First-principles data

ScRu2Ge2 (I4/mmm), element: Sc by r²SCAN, harmonic -> root-mean-square displacement of Sc along one axis at 298 K by r2SCAN 0.133 Å